DFT results

a single Cu adatom at an A step (with a square microfacet) of Pd(111)
functional: PBEsol
step-foot site energy referenced to the terrace: -0.796 eV

a single Ru adatom at a B step (with a triangular microfacet) of Os(0001)
functional: RPBE
remark: functionals disagree on its spin
step-foot site energy referenced to the terrace: -0.510 eV

a single Sb adatom at an A step (with a square microfacet) of Pt(111)
functional: r²SCAN+rVV10
remark: the slab's magnetism may be an artefact
step-foot site energy referenced to the terrace: -0.769 eV

single zirconium adatom at a close-packed step of Mo(110)
functional: r²SCAN+rVV10
remark: the slab's magnetism may be an artefact
step-foot site energy referenced to the terrace: -0.988 eV

single magnesium adatom at a close-packed step of Nb(110)
functional: r²SCAN+rVV10
remark: the program warned about an electronic state; the slab's magnetism may be an artefact
step-foot site energy referenced to the terrace: -0.562 eV

isolated Al adatom at the A step of stepped Re(0001) (square microfacet)
functional: r²SCAN+rVV10
step-foot site energy referenced to the terrace: -1.098 eV

a single Sb adatom at an A step (with a square microfacet) of Hf(0001)
functional: PBEsol
step-foot site energy referenced to the terrace: -0.718 eV